compound & space group & system & method & remark & net magnetic moment [μB/atom] \\
\hline
LiMnPO$_4$ & Pnma, no. 62 & uniaxial ε_[001] = +3%, ε$_⊥$ = 0 & DFT-PBEsol & not the ground state & 0.71 \\